First-principles data

Task: estimate the r²SCAN result for Fr<sub>2</sub>TaOCl<sub>5</sub> (I4mm, tetragonal).
Answer: calculated maximum bandgap in the neighbourhood of the Fermi energy 3.170 eV and calculated HOMO-LUMO gap 3.170 eV